Au self-diffusion along the Σ9 (114)[1-10] symmetric tilt grain boundary in fcc Au | r2SCAN (remark: this method missed its lab check) | formation energy of the Au vacancy 0.41 eV | formation energy of the Au self-interstitial 1.18 eV